Calculated properties

According to LAK, YIn₂GaN₄ (P3m1, no. 156) has a hole mass (harmonic mean over directions) of 0.624 m_e.
At the PET-OMat-S (machine-learned potential) level, CaO₂ (Immm, no. 71) shows a mean lattice thermal conductivity at 300 K of 9.607 W/(m K) and a mean lattice thermal conductivity at 300 K with a single isotope of each element of 9.695 W/(m K).
At the WC level, Na₃AuSe₂ (R3̄c, no. 167) shows an elastic constant C13 of 15.89 GPa, an elastic constant C33 of 67.18 GPa, an elastic constant C44 of 12.61 GPa, a Poisson's ratio (Hill average) of 0.294, a longitudinal speed of sound in a polycrystal of 3.050 km/s and a transverse speed of sound in a polycrystal of 1.648 km/s.
According to PBEsol, Ti₅Ga (Cmmm, no. 65) has a formation energy of -0.22 eV/atom.